Computed values

With r2SCAN, we obtain for monoclinic CeLi₂S₃ (space group No. 12) an effective hole mass 2° away from the [101] direction of 1.8 m₀, a m*_h (∥ [101̄]) of 2.2 m₀ and a m*_h,b of 2.7 m₀.

With r2SCAN, we obtain for tetragonal GaIr₂LaP (space group No. 129) a La 5d projected DOS at the Fermi level (states/eV per La atom) of 0.64, a La 4f projected DOS at the Fermi level (states/eV per La atom) of 0.095, an Ir 5d projected DOS at the Fermi level (states/eV per Ir atom) of 0.48, a Ga 4s projected DOS at the Fermi level (states/eV per Ga atom) of 0.045, a Ga 4p projected DOS at the Fermi level (states/eV per Ga atom) of 0.59 and a P 3p projected DOS at the Fermi level (states/eV per P atom) of 0.29.

Calculations on orthorhombic Th₂Cu₃K₃S₇ (space group No. 63) with r2SCAN yield an electron density-of-states effective mass of 1.7 m₀, an effective DOS N_c (T = 300 K) of 5.6e+19 cm⁻³, an energy separation to the next conduction band of 0.00 eV, an effective mass (holes) of 1.7 m₀, a density of states effective mass of holes of 4.6 m₀ and a hole effective density of states (Nv) at 300 K of 2.5e+20 cm⁻³.

Calculations on Rb4InAsCl12 (space group P4/mmm) with r2SCAN+rVV10 yield a volume of 27.1 Å³/atom.

Calculations on hexagonal ZnZr₂N (space group No. 194) with r2SCAN yield an absorption cross section per particle volume (C_abs/V) for a small sphere immersed in water, 400 to 700 nm of 16 μm²/μm³ and an absorption cross section per particle volume (C_abs/V) for a small sphere immersed in water, 700 to 1350 nm of 5.3 μm²/μm³.

Calculations on monoclinic Ga₆V₅Ta₅ (space group No. 6) with r2SCAN yield a mean atoms-in-molecules (AIM) charge on Ta of 0.56 e, a mean atoms-in-molecules (AIM) charge on V of 0.72 e and a mean atoms-in-molecules (AIM) charge on Ga of -1.06 e.

With r2SCAN+rVV10, we obtain for triclinic C₄H₁₀N₄Na₂O₇ (space group No. 2) an average Bader volume of Na of 8.7 Å^3, an average Bader volume of C of 7.7 Å^3, an average Bader volume of O of 16.7 Å^3, an average Bader volume of N of 9.4 Å^3 and an average Bader volume of H of 4.3 Å^3.

Calculations on orthorhombic PtNi (space group No. 26) with r2SCAN yield a volume of 13.2 Å³/atom.

Calculations on orthorhombic GaZnMg₆ (space group No. 38) with r2SCAN yield a NN Mg–Mg separation of 2.99 Å, a d_NN(Mg–Zn) of 3.00 Å and a d_NN(Mg–Ga) of 3.01 Å.

With r2SCAN shifted to the HSE06 gap, we obtain for rhombohedral Al₃AgCs₂F₁₂ (space group No. 166) a direct-transition absorption onset at α = 1 × 10⁴ cm⁻¹ of 8.30 eV, a calculated onset energy in excess of the band gap E_g of 2.51 eV, a direct-transition absorption onset at α = 10 × 10⁴ cm⁻¹ of 9.07 eV, a direct contribution to the absorption coefficient at 589 nm of 0.00 per μm and an ideal solar conversion efficiency of a 0.5 micron thick PV cell without phonon-assisted absorption of 0.0 %.

Calculations on monoclinic PmNd₂Tl₃Se₆ (space group No. 12) with r2SCAN+rVV10 yield a m_e* of 0.71 m₀.

With r2SCAN, we obtain for monoclinic Zn₂GeF₈ (space group No. 12) an electron occupation of the 2p subshell per fluorine atom of 5.7 and an occupied F 2p band centre relative to the VBM of -2.53 eV.